According to r2SCAN+rVV10, amorphous germanium-arsenic-tellurium (17 at.% Ge, 21 at.% As and 62 at.% Te) (remark: a learned potential made the glass) has a volumetric mass density of 5.326 g cm⁻³, a Young's modulus of 19.641 GPa, a CN_avg of 2.607, an average bond length of 2.648 Å and a formation energy per atom of 0.081 eV atom⁻¹.
According to r2SCAN+rVV10, amorphous Bi58Nb35Ti7 oxide (remark: a learned potential made the glass) has a density d of 7.04 g cm⁻³.